Calculated properties

| Crystal | System | Theory | Remark | Result |
|---|---|---|---|---|
| amorphous SiO₂ with 4.1×10¹⁴ OH/cm² | MoCl5 adsorbed on a full inhibitor layer of (dimethylamino)dimethyl(octyl)silane (bound by SiMe2(nOct)(NMe2) + H* → SiC10H23* + C2H7N; 2.8 per nm²), less one molecule per cell,, 1.45 nm² cell, gas at 10 Pa | transition-state theory on r2SCAN+rVV10 | not checked against measurements; a better pose may have been missed; one patch of a glass that a learned potential made; the reference layer relaxed to a lower form; the slab has a lower form; with estimated vibrations | log10 θeq of the intact molecule at 400 °C, neglecting reactions -8.6 |
| chlorinated monoclinic HfO₂(1̄11) surface with 2.3 terminal and 6.9 bridging Cl atoms per nm² | tricarbonyl(2,3-dimethylbutadiene)ruthenium adsorbed, 1.31 nm² cell | optB88-vdW//r2SCAN+rVV10 | not checked against measurements; includes the strain of a crowded layer | non-dissociative adsorption energy (negative if bound) -0.75 eV |
| bare Cu(111) | reaction Ru(tmm)(CO)3 → Ru(tmm)(CO)2* + CO* (Ru(tmm)(CO)3 = tricarbonyl(trimethylenemethane)ruthenium) at a full inhibitor layer of 1,2,4-triazole (bound by triazole → C2H2N3* + ½ H2; 5.4 per nm²), 1.48 nm² cell, gas at 10 Pa | transition-state theory on rev-vdW-DF2//r2SCAN+rVV10 | not checked against measurements; a spectator ligand has slipped on or left its metal; the inhibitors move aside, over an unknown barrier; with estimated vibrations | log10(net TOF / s⁻¹) at 150 °C, without competing reactions -24.3; log10(net TOF / s⁻¹) at 250 °C, without competing reactions -19.9; log10(net TOF / s⁻¹) at 350 °C, without competing reactions -16.8 |
| clean ruthenium (0001) surface | reaction Ru(acac)3 → Ru(acac)2* + acac* (Ru(acac)3 = tris(acetylacetonato)ruthenium) at a full inhibitor layer of (dimethylamino)trimethylsilane (bound by SiMe3(NMe2) → SiC5H14N* + ½ H2; 1.9 per nm²), less one molecule per cell,, 1.57 nm² cell | optB88-vdW//r2SCAN+rVV10 | not checked against measurements | transition-state energy relative to the separated reactants -0.75 eV; activation energy Ea referenced to the adsorbed state 0.37 eV; transition-state destabilization by the inhibitor (positive if raised), inhibited minus uninhibited surface at their respective best sites 2.16 eV; reaction energy from the separated reactants to the adsorbed products -2.13 eV |
| clean, unfunctionalized surface of amorphous Al₂O₃ | reaction [C6H6N]* + Ru(tmm)(CO)3 → [C6H6N]Ru(tmm)(CO)2* + CO (Ru(tmm)(CO)3 = tricarbonyl(trimethylenemethane)ruthenium) at a full inhibitor layer of aniline (bound by aniline → C6H6N* + H*; 2.7 per nm²), less one molecule per cell,, 1.11 nm² cell, gas at 10 Pa | transition-state theory on ωB97M-V//r2SCAN+rVV10 | not checked against measurements; from a constrained structure, not a true saddle; one patch of a glass that a learned potential made; with estimated vibrations | log10(net TOF / s⁻¹) at 150 °C, without competing reactions -19.3; log10(net TOF / s⁻¹) at 250 °C, without competing reactions -15.5; log10(net TOF / s⁻¹) at 350 °C, without competing reactions -12.9 |
| clean tungsten (110) surface | HfCl4 adsorbed on a full inhibitor layer of (tert-butyl)(dimethylamino)dimethylsilane (bound by SiMe2(tBu)(NMe2) → SiC8H20N* + ½ H2; 2.0 per nm²), less one molecule per cell,, 1.48 nm² cell | transition-state theory on optB88-vdW//r2SCAN+rVV10 | not checked against measurements; with estimated vibrations | Arrhenius activation energy for molecular desorption (250 °C) 3.03 eV; log10 of the rate constant for non-dissociative desorption in s⁻¹ at 150 °C -17.8; log10 of the rate constant for non-dissociative desorption in s⁻¹ at 250 °C -10.9; log10 of the rate constant for non-dissociative desorption in s⁻¹ at 350 °C -6.2 |
| (0001) face of beta-Si₃N₄ carrying 6.0 silicon-hydrogen bonds and 6.0 NH groups per square nanometre | reaction N-H* + Ru(tmm)(CO)3 → N-Ru(CO)3(tmm·H)* (Ru(tmm)(CO)3 = tricarbonyl(trimethylenemethane)ruthenium), 1.50 nm² cell | HSE06-D3(BJ)//r2SCAN+rVV10 | not checked against measurements | ΔEr for forming the adsorbed products from the non-interacting reactants, with the surface annealed 0.08 eV |
| NH₂- and H-passivated Si(100)-(2×1) with one of each on every dimer and the NH₂ groups lined up on a single side of the row | reaction [C4H9S]* + MoO2Cl2 → Cl* + [C4H9S]MoO2Cl at a full inhibitor layer of butanethiol (bound by BuSH + NH2* → C4H9S* + NH3; 3.4 per nm²), 1.18 nm² cell, gas at 10 Pa | transition-state theory on HSE06-D3(BJ)//r2SCAN+rVV10 | not checked against measurements; an unconfirmed saddle; with estimated vibrations | log10(net TOF / s⁻¹) at 250 °C, without competing reactions -9.4; log10(net TOF / s⁻¹) at 400 °C, without competing reactions -7.8; log10(net TOF / s⁻¹) at 550 °C, without competing reactions -6.8 |
| bare TiN(100) | MoCl5 adsorbed on a full inhibitor layer of iodoethane (bound by EtI → C2H5* + I*; 1.7 per nm²), 1.78 nm² cell | rev-vdW-DF2//r2SCAN+rVV10 | not checked against measurements; its electronic state is in doubt; the inhibitors move aside, over an unknown barrier | non-dissociative adsorption energy (negative if bound) -4.77 eV |
| clean molybdenum (110) surface | reaction Ta(NtBu)(NMe2)3 → Ta(NtBu)(NMe2)2* + NMe2* (Ta(NtBu)(NMe2)3 = (tert-butylimido)tris(dimethylamido)tantalum) at a full inhibitor layer of (dimethylamino)trimethylsilane (bound by SiMe3(NMe2) → SiC5H14N* + ½ H2; 2.0 per nm²), 1.54 nm² cell, gas at 10 Pa | transition-state theory on r2SCAN+rVV10 | not checked against measurements; from a constrained structure, not a true saddle; the inhibitors move aside, over an unknown barrier; the product can fall back, so it assumes a further step that takes 1 s; with estimated vibrations | log10(net TOF / s⁻¹) at 150 °C, without competing reactions -32.8; log10(net TOF / s⁻¹) at 250 °C, without competing reactions -30.1; log10(net TOF / s⁻¹) at 350 °C, without competing reactions -28.3 |
| hydroxylated wurtzite ZnO(0001), with 5.6 bridging OH per nm² | reaction Ru(EtCp)2 → Ru(EtCp)* + EtCp* (Ru(EtCp)2 = bis(ethylcyclopentadienyl)ruthenium) at a full inhibitor layer of butanethiol (bound by BuSH + OH* → C4H9S* + H2O; 5.5 per nm²), 1.44 nm² cell | optB88-vdW//r2SCAN+rVV10 | not checked against measurements; from a constrained structure, not a true saddle; the polar slab has an unscreened field | transition-state energy relative to the separated reactants 9.63 eV; activation energy Ea referenced to the adsorbed state 10.29 eV; transition-state destabilization by the inhibitor (positive if raised), inhibited minus uninhibited surface at their respective best sites 9.29 eV |
| bare Si0.5Ge0.5(100), with buckled dimers (p(2×2)) | Si3H8 adsorbed, 1.22 nm² cell | transition-state theory on HSE06-D3(BJ)//r2SCAN+rVV10 | not checked against measurements; one random arrangement of the alloy | Arrhenius activation energy for molecular desorption (250 °C) 0.94 eV; log10 of the rate constant for non-dissociative desorption in s⁻¹ at 150 °C 5.8; log10 of the rate constant for non-dissociative desorption in s⁻¹ at 250 °C 8.0; log10 of the rate constant for non-dissociative desorption in s⁻¹ at 350 °C 9.4; log10 of the rate constant for non-dissociative desorption in s⁻¹ at 450 °C 10.4 |